r2SCAN+rVV10 predicts that monoclinic HgGaTeSeI (#8) has a formation energy of -0.4 eV per atom.

r2SCAN+U predicts that monoclinic FeP₂O₇ (#4) has a largest atomic moment of 4.05 μB, a magnetisation of 0.00 T and a lead of parallel spins over the best other order of -15 meV per magnetic atom.

DFT-HSE06 gives tetragonal Pb₂CuSi₂O₇Cl (#100) a calculated band gap of 1.4 eV.

r2SCAN+rVV10 gives monoclinic Zr₂AlSb₂ (#4) a net magnetic moment of 0.0 μB per atom.

DFT-r2SCAN gives Ta3Mo3C (P4/mmm) a density of 13.08 g/cm³, an energy above competing phases of 174 meV/atom, a cohesive energy of 7.12 eV/atom and a states at Fermi level of 0.52 per eV per atom.

DFT-r2SCAN predicts that monoclinic Ag₃In(PO₄)₂ (#12) has a density of 5.90 g/cm³, an energy above competing phases of 5 meV/atom and a cohesive energy of 4.56 eV/atom.

r2SCAN+U gives Rb2NaCrF6 (Fm-3m) a shear modulus of 29 GPa and a Young's modulus of 73 GPa.

DFT-r2SCAN gives LaMoGa (Pmmn) a formation energy of -0.4 eV per atom.